{"compound": "interstitial H in amorphous In-Ga-Zn oxide (In:Ga:Zn = 5:1:3)", "system": "168-atom sample no. 4, Fermi level at the conduction band minimum, against ½H2", "method": "HISS", "remark": "a learned potential made the glass; the activation energy is too high, to judge by measurements", "lowest formation energy plus long-range migration barrier (charge +1) [eV]": 0.19}
{"compound": "HfB2", "space_group": "P6/mmm, No. 191", "system": "silicon interstitial", "method": "optB86b-vdW on r²SCAN geometries", "remark": "not checked against measurements; may not be converged with the cell's size; it pushes an atom of B off its site", "solution energy (against bulk Si) [eV]": 8.31}
{"compound": "beta-Ga2O3", "space_group": "C2/m", "system": "Ti on Ga's site next to a vacancy of O, on the Ga site with 6 O neighbours at a mean 2.00 Å and the O site with 3 Ga neighbours at a mean 1.87 Å, net spin 0 μB at charge +1 and 1 μB at charge 0", "method": "HISS", "remark": "the pair isn't bound at some charges; the host also self-traps holes; such values missed their lab check", "emission width at 0 K (hole capture at charge 0) [eV]": 0.55}
{"compound": "reaction Ni(EtCp)2(g) + 1/3 Si3H8(g) → NiSi(s) + 2 cyclo[C(CHCH3)CHCHCHCH](g) + 7/3 H2(g)", "method": "ωB97M-V with measured sublimation enthalpies and rev-vdW-DF2's formation energy of the solid", "remark": "this method missed its lab check", "reaction enthalpy at 298 K [eV]": 0.29}
{"compound": "thermal ALD of W on W(110) from W(C6H6)2, then O3, then H2", "system": "doses: 10 Pa for 2 s then 100 Pa for 10 s then 100 Pa for 10 s, with 5 s purges", "method": "a mean-field microkinetic model on r²SCAN+rVV10//rev-vdW-DF2 (worse than guessing on published processes)", "remark": "this model missed its lab check; the model has no sink for the precursor's carbon, so any that stays limits growth; saturation is unsure, as dense layers rebuild the surface; no growth of W, with solid W17O47 favoured; that may be false, as this functional puts deposition too far uphill; the lack of growth may be false, as a ligand can't leave in the model", "net W growth per cycle (100 °C) [atoms/nm²]": 0.00, "net W growth per cycle (200 °C) [atoms/nm²]": 0.00, "net W growth per cycle (300 °C) [atoms/nm²]": 0.00}
{"compound": "AlN", "system": "silicon-on-aluminum substitution next to an aluminum vacancy, net magnetization 2 μB (q = 0), 1 μB (q = -1)", "method": "HISS", "remark": "such barriers missed their lab check, and real ones can be far lower", "Marcus capture barrier (hole capture at charge -1) [eV]": 0.73}
{"compound": "Nb", "space_group": "Im-3m, No. 229", "system": "under (110)[001] shear, all other stress components relaxed", "method": "r2SCAN meta-GGA", "distance between the Nb-Nb neighbours that the load stretches most (at 0% shear strain) [Å]": 2.861, "distance between the Nb-Nb neighbours that the load stretches most (at 1.4% shear strain) [Å]": 2.876, "distance between the Nb-Nb neighbours that the load stretches most (at 2.4% shear strain) [Å]": 2.884}
{"compound": "zinc-blende SiGe", "space_group": "F-43m, No. 216", "system": "cadmium-on-silicon substitution, an ordered alloy, charge 0, spin 1, about C3v symmetry, nucleus: Si with 4 Ge at 2.36 to 2.41 Å, 2.36 Å from the atom with the most spin, mean of 3 alike", "method": "DD-PBE0 on HSE06 geometries", "remark": "the ground state is unsure; probably depends on the cell's size", "net spin on the atom (in its Voronoi cell) [electrons]": 0.013}
{"compound": "a shorted capacitor of polar (Pca21) HfO2 (001) between Mo(110) electrodes", "system": "8 cation planes thick, bcc Mo strained to fit the film, abrupt single-domain model, polarization counted from cubic fluorite", "method": "RPBE on r²SCAN+rVV10 geometries", "remark": "not checked against measurements", "out-of-plane electric field in the film (negative if it opposes the polarization) [MV/cm]": 2.4}
{"compound": "anatase TiO2 (I41/amd) with Cl on 3.12% of the O sites (1.8×10²¹ cm⁻³)", "system": "periodic array of neutral dopants, at the undoped r2SCAN lattice, site symmetry m, no spin-orbit coupling", "method": "HSE06 on r²SCAN geometries", "remark": "not checked against measurements", "Fermi level above the conduction band edge (undoped host with as many electrons in rigid bands) [eV]": 0.495, "density of states at the Fermi level (undoped host with as many electrons in rigid bands) [per eV per cm³]": 7.6e+21}
{"compound": "ZnMgSe2", "space_group": "P-4m2, No. 115", "system": "iron interstitial, ordered alloy", "method": "DD-RSH-CAM", "remark": "a lower state may be missing; a further charge may be stable; this method missed its lab check", "highest stable charge [e]": 2, "lowest stable charge [e]": 0.00}
{"compound": "tetragonal TiSrO3", "system": "rhodium-on-titanium substitution, net magnetization 1 μB (q = 0), 0 μB (q = -1)", "method": "DD-r²SCAN", "remark": "depends on the cell's size; may include a distortion of the host itself; such values missed their lab check", "relaxation energy (charge 0, from the geometry of charge -1) [eV]": 0.83, "Huang Rhys factor (charge 0, from the geometry of charge -1)": 15, "effective phonon energy (charge 0, along the 0/-1 configuration coordinate) [meV]": 46, "relaxation energy (charge -1, from the geometry of charge 0) [eV]": 0.85, "Huang Rhys factor (charge -1, from the geometry of charge 0)": 15, "effective phonon energy (charge -1, along the 0/-1 configuration coordinate) [meV]": 48}
{"compound": "bixbyite In2O3", "space_group": "Ia-3", "system": "Si on In's site next to Zn on In's site, charge 0, C1 symmetry", "method": "PBEsol at r²SCAN's lattice", "remark": "the structure may be metastable in r2SCAN", "mean distance from Si to 4 O neighbours (for the defect's Si) [Å]": 1.705}
{"compound": "amorphous In-Ga-Zn oxide (In:Ga:Zn = 1:3:2)", "system": "O atom (bonded to 1 Ga and 2 Zn; 2.94 Å from the defect) at interstitial H (charge -1; as a hydroxyl; nearest metals Ga at 2.3 Å, Zn at 2.5 Å, Zn at 3.0 Å, In at 3.2 Å and Zn at 3.4 Å)", "method": "HSE06 on r²SCAN geometries", "remark": "such values missed their lab check; a learned potential made the glass; metals trap two of the electrons, and in HSE06 such forms are almost never as stable as charge +1", "quadrupole coupling C_Q of ¹⁷O [MHz]": 5.16}
{"compound": "wurtzite GaN", "space_group": "P63mc", "system": "Fe on Ga's site next to interstitial H, net spin 5 μB at charge +1 and 4 μB at charge 0, in a metastable form at charge 0", "method": "DD-r²SCAN", "remark": "a lower electronic state was found; such values missed their lab check", "vertical emission energy if radiative (electron capture at charge +1) [eV]": 0.90, "vertical photoionization energy (electron release from charge 0) [eV]": 2.61, "vertical emission energy if radiative (hole capture at charge 0) [eV]": 1.08, "vertical photoionization energy (hole release from charge +1) [eV]": 2.79}
{"compound": "alpha-Al2O3", "system": "aluminum self-interstitial, q = +3, point group S6", "method": "r2SCAN meta-GGA", "mean distance from Al to 6 O neighbours (for the defect's Al) [Å]": 1.857, "net spin moment [μB]": 0}
{"compound": "rutile SnO2", "system": "gallium-on-tin substitution next to a gallium-on-tin substitution, lowest formation energy configuration for each q", "method": "HSE06 hybrid DFT", "remark": "the pair may not be bound; the supercell may bias an open shell's anisotropy; not checked against measurements", "transition level above the valence band top at a hydrostatic volume change of -1.5% (-1/-2) [eV]": 1.435, "transition level above the valence band top at a hydrostatic volume change of +1.5% (-1/-2) [eV]": 1.432, "transition level above the valence band top at -2% biaxial strain in the (001) plane (-1/-2) [eV]": 1.437, "transition level above the valence band top at +2% biaxial strain in the (001) plane (-1/-2) [eV]": 1.426, "transition level above the valence band top at -1% strain under uniaxial stress along [100] (-1/-2) [eV]": 1.438, "transition level above the valence band top at +1% strain under uniaxial stress along [100] (-1/-2) [eV]": 1.435}
{"compound": "surface reaction HCHO_ads → HCO_ads + H_ads on Mo(110) with 6.2 × 10¹⁴ cm⁻² of preadsorbed I", "system": "1.12 nm² surface supercell", "method": "harmonic transition-state theory on optB88-vdW//rev-vdW-DF2", "remark": "the same calculation in rev-vdW-DF2 missed its lab check on clean surfaces' barriers", "log10 of the forward rate constant in s⁻¹ (200 °C)": 9.5, "log10 of the forward rate constant in s⁻¹ (300 °C)": 10.1, "log10 of the forward rate constant in s⁻¹ (400 °C)": 10.6, "log10 of the backward rate constant in s⁻¹ (300 °C, per site at unit coverages)": 4.6}
{"compound": "gallium zinc oxide (amorphous, 1 Ga per 2 Zn)", "system": "O atom (neighbours Ga at 1.85 Å (which has 4 O), Ga at 1.90 Å (4 O), Zn at 1.94 Å (4 O); 2.88 Å from the defect) at an O vacancy (charge +2; the missing O was bonded to 1 Ga and 3 Zn; nearest metals Zn at 2.1 Å, Ga at 2.3 Å, Zn at 2.5 Å, Zn at 2.7 Å and Zn at 2.9 Å)", "method": "r2SCAN meta-GGA", "remark": "such values missed their lab check; a learned potential made the glass; includes a lasting rearrangement of the glass", "quadrupole coupling C_Q of ¹⁷O [MHz]": 6.29, "field-gradient asymmetry η": 0.67}
{"compound": "the aqueous reaction HF + GeF2(OH)(SiH3) → GeF3(OH) + SiH4", "system": "undissociated molecules at 1 mol/L in pure water, no explicit solvent", "method": "ωB97M-V/C-PCM//B3LYP-D4", "remark": "checked against only a few measurements", "Gibbs energy of reaction at 25 °C [kJ/mol]": -11.9}
{"compound": "ZnSe", "system": "oxygen interstitial, using elemental reference phases for the atomic chemical potentials", "method": "HSE06 hybrid DFT", "remark": "a lower state may be missing; not checked against measurements", "formation energy with Fermi level at valence band top (charge +1) [eV]": 0.37}
{"compound": "gaseous Ni(OOH)Cp", "method": "PBE0-D3(BJ)//ωB97X-D3(BJ)", "remark": "the singlet is spin-contaminated, so the true gap may be twice this", "energy of the singlet relative to the triplet [kJ/mol]": 29.8}
{"compound": "gaseous HfCl2(OiPr)", "system": "name: dichloro(isopropoxo)hafnium", "method": "binary-encounter-Bethe (BEB) theory on G0W0 levels//ωB97X-D3(BJ)", "remark": "not checked against measurements", "total electron-impact ionization cross section at 50 eV [Å²]": 20.6, "total electron-impact ionization cross section at 70 eV [Å²]": 21.7, "total electron-impact ionization cross section at 100 eV [Å²]": 20.9, "total electron-impact ionization cross section at 200 eV [Å²]": 16.5, "total electron-impact ionization cross section at 500 eV [Å²]": 9.60, "total electron-impact ionization cross section at 1000 eV [Å²]": 5.80}
{"compound": "indium zinc oxide (amorphous, 1 In per 1 Zn)", "system": "O atom (bonded to 2 In and 2 Zn at 1.96 to 2.22 Å), undefected host, quenched structure no. 6", "method": "r²SCAN with semicore states", "remark": "such values missed their lab check; a learned potential made the glass; the sign means little, as η is near 1", "quadrupole coupling C_Q of ¹⁷O [MHz]": 1.98}
{"compound": "clean monoclinic ZrO2(001) substrate after O3 adsorption", "system": "coverage 0.93 per nm², reacted: split into O2 (on Zr) and O (on O and Zr), 1 O-O bond opened", "method": "r²SCAN+rVV10", "remark": "the surface is metastable, as it has a lower form; other products may be lower", "reactive adsorption energy from the gas (negative if exothermic) [eV]": -2.19}
{"compound": "NbSi2", "space_group": "P6_222, No. 180", "system": "iron diffusion via vacancies, replacing niobium, with a niobium-site vacancy as its partner", "method": "RPBE on r²SCAN geometries", "remark": "not checked against measurements; an upper bound; activation energies built on it missed their lab check", "migration barrier (in all three dimensions) [eV]": 4.62, "top of the highest hop in which the guest moves (above the lowest guest-vacancy pair) [eV]": 4.22}
{"compound": "a-InGaZnO (In:Ga:Zn = 3:1:2)", "system": "Ga atom (bonded to 4 O; 3.07 Å from the defect) at an O vacancy holding two H (charge 0; as two H on metals; the missing O was bonded to 2 In, 1 Ga and 1 Zn; nearest metals In at 2.0 Å, In at 2.2 Å, Ga at 2.3 Å, Zn at 2.8 Å and Ga at 3.3 Å)", "method": "HSE06 on r²SCAN geometries", "remark": "such values missed their lab check; a learned potential made the glass; includes a lasting rearrangement of the glass", "quadrupole coupling C_Q of ⁷¹Ga [MHz]": 23.3}
{"compound": "Zr-O bond breaking by OH⁻(aq) in ZrO2 modeled as a Zr(OH)F2-OZr(OH)3 cluster", "system": "reactants plus 3 explicit H2O, etchant conc. 1 M, hydrolysis route", "method": "ωB97M-V/SMD//B3LYP-D4", "remark": "this method missed its lab check; the metal has fewer neighbors than in many solids, so may react far more easily than its film; the metal may hold too few waters; ωB97M-V's barriers on metals are below measured ones; forms with a further bridge, which can be much lower, were left out", "Gibbs energy barrier at 25 °C (largest rise from the reactants or any minimum reached first) [kJ/mol]": 62.4, "log10 of the Eyring rate per bond in s⁻¹ (25 °C, 1 mol/L of etchant)": 1.9}
{"compound": "amorphous InGaZnO4 of low density (4.75 g/cm³)", "system": "O atom (bonded to 1 In and 3 Zn; to 1 Ga and 2 Zn without the defect; 2.66 Å from the defect) at an O vacancy holding two H (charge 0; as two H on metals; the missing O was bonded to 1 In and 3 Zn; nearest metals Zn at 1.8 Å, In at 1.9 Å, Zn at 2.0 Å, Zn at 3.2 Å and Zn at 3.2 Å)", "method": "r2SCAN meta-GGA", "remark": "not checked against measurements; a learned potential made the glass; includes a lasting rearrangement of the glass; with the core hole its sign may differ", "initial-state O 1s binding-energy shift (relative to its element's mean in the defect-free film) [eV]": 0.10, "initial-state O 1s binding-energy shift (relative to the same atom without the defect) [eV]": 0.76}
{"compound": "α-cristobalite SiO2(101) surface with 4.9 single silanol groups per nm²", "system": "band of the S-H stretch of weakly hydrogen-bonded SH bonded to Mo (one mode per cell) at the reacting site after the step O-MoOCl3* + H2S → O-MoOCl2(SH)* + HCl (earlier: MoOCl4 binds at O-H and loses Cl as HCl), 1.6 nm² supercell", "method": "rev-vdW-DF2", "remark": "such values missed their lab check in r2SCAN+rVV10; the product may have lower forms", "harmonic wavenumber [cm-1]": 2525}
{"compound": "AlP", "space_group": "F-43m, No. 216", "system": "fluorine interstitial at the P-core 30-degree Shockley partial, Burgers vector 1/6⟨112⟩, line along ⟨110⟩, glide plane (111), core structure: glide set, with its core atoms paired along the line, one defect per 15.5 Å of line", "method": "r2SCAN meta-GGA", "remark": "this method missed its lab check in Si; includes the potential of a charged line, which depends on the cell", "binding energy to the dislocation (positive if they attract, Fermi level 1.04 eV above the valence band) [eV]": 1.38, "binding energy to the dislocation (positive if they attract, Fermi level 1.38 eV above the valence band) [eV]": 1.38}
{"compound": "oxygen-modified germanium (100) (starting surface: clean, p(2×2) asymmetric dimers, amount added: 0.8 atoms/nm²)", "system": "recoil ejection of GeO from the surface, GeO kicked as a unit along the outward surface normal, shared ligands included, bound by 2 Ge-Ge and 1 O-Ge bonds, Ge 0.07 Å below the topmost atom, 1.28 nm² supercell, T = 0 K, one 5.461 eV recoil trajectory", "method": "r²SCAN molecular dynamics", "kinetic energy of the GeO along the normal (at 201.34 fs) [eV]": 0.42}